Calculated properties

According to harmonic transition-state theory on rev-vdW-DF2, the decomposition of surface-bound Si₃H₈ to surface-bound SiH₃SiH₂SiH₂ and H on Si-terminated IrSi(011) (b < a < c) bearing an F precoverage of 5.1 per nm² (1.57 nm² of surface per periodic cell) (remark: this method missed its lab check on clean surfaces' barriers; any barrier to entering the layer is left out) has a log₁₀ of the reaction probability per gas-surface collision at 300 °C, without blocking by the layer of 0.0.